According to rev-vdW-DF2, Ir(cyclo[CCHCHCHCH]) adsorbed on Ir(111) (remark: this method missed its lab check) has a formation energy referenced to solid Ir and gas-phase CH4 and H2 of 6.04 eV.

According to rev-vdW-DF2, the cyclo[C(CHC)CH(O)CCHCHCH] surface species on ruthenium (10-15) (remark: this method missed its lab check) has a formation energy E_f with respect to gaseous CH4, H2O and H2 of 7.28 eV.

At the optB88-vdW//rev-vdW-DF2 level, CHC on CO-precovered Rh(111) (4.0 CO/nm²) (in-plane cell area 1.01 nm²) (remark: the same calculation in rev-vdW-DF2 missed its lab check on clean surfaces) shows a formation energy relative to CH4(g) and H2(g) of 2.62 eV and an adsorption energy difference from the bare surface (positive if weaker) of 0.05 eV.

At the r2SCAN level, the nitrogen-on-oxygen substitutional defect in amorphous indium-gallium-zinc oxide (In:Ga:Zn molar ratio of 1:3:2) (mean over sites, E_F = E_CBM, vs. ½N2 and ½O2) (remark: a learned potential made the glass; not checked against measurements, and a related check on crystals missed; a single hole may be bound too weakly) shows a defect formation energy, q = 0 of 4.62 eV.

At the optB88-vdW//rev-vdW-DF2 level, SiH on the Ni/Si-terminated NiSi(010) surface (b < a < c setting) (remark: the same calculation in rev-vdW-DF2 missed its lab check) shows a formation energy relative to SiH4(g) and H2(g) of -0.73 eV.

At the DD-PBE0 level, one N atom replacing one O atom in amorphous Ga-Zn oxide (Ga:Zn atomic ratio 5:1) (O site, originally CN = 3 with r(O–Ga) = 1.82, 1.84, 1.95 Å, E_C − E_F = 0, w.r.t. ½N2 and ½O2) (remark: a learned potential made the glass; not checked against measurements, and a related check on crystals missed; a single hole may be bound too weakly; one site in one model; may include the glass's own relaxation) shows a defect formation energy, q = 0 of 4.58 eV.

According to DD-PBE0, interstitial O in amorphous InGaZnO4 of low density (4.75 g/cm³) (at a site where it rests at charge 0 as a peroxide ion, with O bonded to Ga at 1.89 Å, In at 2.15 Å, and O bonded to Zn at 2.05 Å, In at 2.22 Å, Fermi level at the conduction band minimum, against ½O2) (remark: a learned potential made the glass; not checked against measurements, and a related check on crystals missed; one site in one model; includes a lasting rearrangement of the glass) has a defect formation energy, q = 0 of 1.03 eV and a defect formation energy, q = -2 of -2.66 eV.

At the optB88-vdW//rev-vdW-DF2 level, adsorbed CHNH2 on Si-terminated tetragonal WSi2(112) (remark: the same calculation in rev-vdW-DF2 missed its lab check; the surface itself rearranges) shows a formation energy E_f with respect to gaseous CH4, NH3 and H2 of 1.11 eV.

At the rev-vdW-DF2 level, CH3N(CH3)CH2CHN(CH)CH3 on Al/Co-terminated CoAl(110) (remark: this method missed its lab check) shows a formation energy E_f with respect to gaseous CH4, NH3 and H2 of 5.09 eV.

According to HSE06 (relaxed in HSE06), one Cl atom replacing one O atom in amorphous In-Zn oxide (In:Zn atomic ratio 1:3) (mean over sites, E_F = E_CBM, vs. ½Cl2 and ½O2) (remark: a learned potential made the glass; not checked against measurements; the sites that gave a value needn't be typical; some sites trap no further electrons; some of its traps are shallow in r2SCAN, and may ionise in a larger cell) has a defect formation energy, q = -1 of 4.11 eV.

At the optB88-vdW//rev-vdW-DF2 level, SiFI2 adspecies on the Si termination of CoSi2(111) (remark: the same calculation in rev-vdW-DF2 missed its lab check) shows an energy of formation from HF(g), SiH4(g), HI(g) and H2(g) of -3.86 eV.

According to rev-vdW-DF2, Al(dmap) adsorbed on Cu(111) (dmap: 1-dimethylamino-2-propoxide) (remark: this method missed its lab check) has a ΔE_form, energy zero set by solid Al and CH4, H2O, NH3 and H2 gases of 2.12 eV.